Simulation summary

compound; symmetry; functional; p-type doping limit above the valence-band top [eV]
Ba₂NbO(PO₄)₂F; P2₁; the study of doping limits (r2SCAN, against HSE06's band edges); 1.69
Al2SeO6; Pnnm; the study of doping limits (r2SCAN, against HSE06's band edges); 0.64